Simulation summary

When an interstitial Mg atom (Mg_i) in cubic ordered ZnSe0.25S0.75 (P-43m) (ordered alloy) is calculated with HSE (remark: the guest may have taken a host atom's site), the nearest-neighbour Mg–S distance, charge state 0 is 2.41 Å.